DFT-r2SCAN gives PbY3C in No. 221 a density of states within about 0.4 eV of the Fermi level of 0.428 states/eV per atom.